Calculated properties

Task: estimate the rev-vdW-DF2 result for an I dopant on a S site (site 1 of 2) in rhombohedral TaS$_2$H [No. 160] (1 in 14).
Answer: theoretical largest energy gap near the Fermi level 1.824 eV and theoretical ε(lowest unoccupied) − ε(highest occupied) 0.000 eV

Task: estimate the DFT-PBEsol result for the (001) surface of IrInO4 [P2/c] (7.9 Å film).
Answer: surface energy γ 1.37 J m-2

Task: estimate the DFT-r2SCAN result for tetragonal GaNiSc$_2$ [No. 123].
Answer: average DOS within approximately ±0.4 eV of the Fermi level 0.571 states/eV per atom

Q: What does r2SCAN+D3(BJ) give for a neutral He interstitial in orthorhombic ZrIBr$_2$ [No. 63] (32-atom cell)?
A: The largest host-atom relaxation distance is 0.121 angstrom.

Task: estimate the DFT-HSE06 result for cubic ordered Mg$_{0.75}$Cd$_{0.25}$Se [No. 215].
Answer: theoretical largest energy gap near the Fermi level 3.003 eV and theoretical ε(lowest unoccupied) − ε(highest occupied) 3.003 eV

Task: estimate the r2SCAN+rVV10+SOC result for the (010) surface of Pb4Cd2S3Se3 [C2/m] (18.5 Å film) (remark: doubtful: it includes the strain energy of another functional's geometry).
Answer: surface energy γ 0.52 J m-2

Q: What does r2SCAN+D3(BJ) give for the (0 0 1) orthorhombic Al$_5$Ru$_6$Mo surface [No. 71] (19.0 Å film)?
A: The surface energy γ is 2.85 J m-2.

Task: estimate the DFT-HSE06 result for LiGeBiTe3 [P3m1].
Answer: formation energy from the elements -0.39 eV atom⁻¹

Task: estimate the DFT-PBEsol result for the (0 0 1) orthorhombic In$_3$Ir surface [No. 63] (8.7 Å film).
Answer: work function φ 3.93 eV

Q: What does BEEF-vdW give for a Mg dopant on an In site in tetragonal Sn$_3$InAu$_4$Sr$_2$ [No. 115] (1 in 4)?
A: The average DOS within approximately ±0.4 eV of the Fermi level is 0.400 states/eV per atom.

Task: estimate the DFT-HSE06 result for As substituting for Sn in Ca6Sn2NF [I4/mmm] (1 in 6).
Answer: theoretical largest energy gap near the Fermi level 0.567 eV and theoretical ε(lowest unoccupied) − ε(highest occupied) 0.000 eV

Task: estimate the BEEF-vdW result for a (101)-oriented film of AgTiZr (about 10 Å thick, with Zn for the outermost Ag).
Answer: theoretical electronic band gap 0.00 eV

Q: What does DFT (LDA) give for orthorhombic Ir$_5$V$_2$Nb [No. 38]?
A: The average DOS within approximately ±0.4 eV of the Fermi level is 0.824 states/eV per atom.

Task: estimate the DFT-r2SCAN result for tetragonal GaAg$_8$ [No. 139].
Answer: average DOS within approximately ±0.4 eV of the Fermi level 0.262 states/eV per atom

Task: estimate the DFT-HSE06 result for a F dopant on an O site in tetragonal Ba$_2$NaO$_6$I [No. 139] (1 in 18).
Answer: theoretical largest energy gap near the Fermi level 1.552 eV, theoretical ε(lowest unoccupied) − ε(highest occupied) 1.517 eV, net spin magnetization integrated over the cell 1 μ_B and maximum local spin moment 0.217 μ_B

Q: What does DFT-r2SCAN give for O substituting for F (site 2 of 3) in CaCrF5 [C2/c] (1 in 20)?
A: The net spin magnetization integrated over the cell is 11 μ_B and the maximum local spin moment is 2.520 μ_B.

Task: estimate the MVS result for triclinic WTa$_2$CN$_2$ [No. 1].
Answer: average DOS within approximately ±0.4 eV of the Fermi level 0.124 states/eV per atom

Q: What does AM05 give for the (1 0 0) tetragonal Zn$_2$MgS$_3$ surface [No. 119] (7.7 Å film) (remark: doubtful: it includes the strain energy of another functional's geometry)?
A: The surface energy γ is 0.52 J m-2.

Task: estimate the DFT-HSE06 result for monoclinic BiSc$_6$Se$_3$ [No. 11].
Answer: theoretical electronic band gap 0.00 eV

Task: estimate the DFT-HSE06 result for monoclinic Ag$_2$Au$_5$Mg [No. 12].
Answer: average DOS within approximately ±0.4 eV of the Fermi level 0.237 states/eV per atom

Task: estimate the r2SCAN+D4 result for a neutral S vacancy defect (site 6 of 7) in rhombohedral Zn$_3$CdBe$_3$S$_7$ [No. 160] (42-atom cell, from the pure elements).
Answer: defect formation enthalpy ΔH$_f$ 1.49 eV

Task: estimate the DFT-r2SCAN result for CrIr4Rh2Pd [P-4m2] (remark: doubtful).
Answer: formation energy referenced to the P4/mmm phases of CrRh$_6$Pd and CrIr$_6$Pd -9.474 meV/atom

Q: What does DFT-PBEsol give for a neutral Ir vacancy defect (next to 2 Fe, 8 Ir and 2 Pt) in tetragonal PtIr$_6$Fe [No. 123] (32-atom cell)?
A: The avg. 1NN radial relaxation around the defect (+ outward, − inward) is -0.034 angstrom and the largest host-atom relaxation distance is 0.078 angstrom.

Task: estimate the r2SCAN+SOC result for the (110) surface of LaZnSi [I41md] (4.5 Å film).
Answer: work function φ 3.11 eV

Task: estimate the DFT-r2SCAN result for a neutral Zn antisite on the Te site in orthorhombic ordered ZnSe$_{0.75}$Te$_{0.25}$ [No. 38] (32-atom cell, from the pure elements).
Answer: defect formation enthalpy ΔH$_f$ 3.95 eV

Q: What does DFT-HSE06 give for a neutral Al antisite on the Zr site (14-fold site) in tetragonal ordered ZrPdAgIn$_{0.5}$Al$_{0.5}$ [No. 115] (32-atom cell)?
A: The average DOS within approximately ±0.4 eV of the Fermi level is 0.348 states/eV per atom.

Q: What does TM give for the (1 1 0) cubic AlNiPdRh surface [No. 216] (4.2 Å film)?
A: The average DOS within approximately ±0.2 eV of the Fermi level is 0.987 states/eV per atom, the spin polarization P close to the Fermi level is -62.27 % and the maximum local spin moment is 0.701 μ_B.

Task: estimate the DFT-HSE06 result for a Ti dopant on a Nb site in trigonal Mo$_2$W$_3$NbC$_3$ [No. 156] (1 in 4).
Answer: average DOS within approximately ±0.4 eV of the Fermi level 0.339 states/eV per atom

Task: estimate the DFT-HSE06 result for a Hf dopant on a Ta site in trirutile Ta$_2$ZnO$_6$ (1 in 8).
Answer: theoretical largest energy gap near the Fermi level 4.396 eV and theoretical ε(lowest unoccupied) − ε(highest occupied) 0.000 eV
As measured, undoped Ta2ZnO6 (Pbcn) has a band gap of 4.36 eV.

Task: estimate the SOGGA result for PdGaF6 [P-1].
Answer: average DOS within approximately ±0.4 eV of the Fermi level 0.405 states/eV per atom

Task: estimate the r2SCAN+rVV10 result for orthorhombic ordered In$_{0.5}$Al$_{0.5}$S [No. 62].
Answer: formation energy from the elements -0.94 eV atom⁻¹

Q: What does mTASK give for tetragonal Al$_5$In [No. 123] (remark: doubtful)?
A: The average DOS within approximately ±0.4 eV of the Fermi level is 0.329 states/eV per atom.